Calculated properties

formula, symmetry, method, computed band gap [eV]
Ca3Nb3Ir6Al2Zn, F222, DFT-PBEsol, 0.00